Simulation summary

formula; system; functional; remark; result
pristine Pt(111); one impact of a neutral 4 eV Xe atom, approach at 45° from perpendicular, extrapolated incoming path passing two first-layer Pt atoms at 1.72 and 1.99 Å, target temperature 0 K, depth increasing inward from the highest host atom; r2SCAN molecular dynamics; one trajectory, not a mean; "distance from the projectile to its nearest atom (at 172.7 fs) 2.72 Å; distance from the projectile to its nearest atom (at 244.7 fs) 3.03 Å; distance from the projectile to its nearest atom (at 304.7 fs) 3.63 Å; distance from the projectile to its nearest atom (at 364.7 fs) 4.27 Å; distance from the projectile to its nearest atom (at 424.7 fs) 4.70 Å"
pristine W(110); one impact of a neutral 5 eV Cl atom, perpendicular incidence, nominal impact point 0.1 Å from the topmost W, incidence axis 0.10 Å from W in the top layer and 1.48 Å from W 2.1 Å below that layer, Ts = 0 K, depth zero at the host's topmost atom and increasing into the bulk; r2SCAN molecular dynamics; one trajectory, not a mean; "distance from the projectile to its nearest atom (at 1.3 fs) 3.57 Å; distance from the projectile to its nearest atom (at 11.5 fs) 2.94 Å; distance from the projectile to its nearest atom (at 21 fs) 2.29 Å; distance from the projectile to its nearest atom (at 33.6 fs) 1.68 Å; distance from the projectile to its nearest atom (at 37.1 fs) 1.76 Å; distance from the projectile to its nearest atom (at 50.1 fs) 2.59 Å"